DFT results

compound & case & method & remark & result \\
\hline
(111) face of bare aluminum & ordered monolayer of the phosphonic acid C11H23O3P (R-PO(OH)2 → RPO3H* + ½ H2, R = undec-10-enyl), grafting density 4.84 molecules/nm², 1 per simulation cell & optB88-vdW on rev-vdW-DF2 geometries & not checked against measurements; noisy by about 0.05 eV & bare-substrate work function 4.26 eV \\
hexagonal SiC (4H, P6₃mc) containing 3.8×10²⁰ In atoms/cm³ in place of 0.781% of the C atoms & periodic neutral impurity centers of 3m symmetry, hexagonal site with a first shell of 4 Si, pristine r2SCAN lattice vectors, non-SOC calculation & LAK on r2SCAN geometries & not checked against measurements; another form is close in energy, and other methods may prefer it & net magnetisation per impurity atom 1 μ_B; In local moment 0.30 μ_B; spin magnetic moment on the atoms coordinating In 0.18 μ_B \\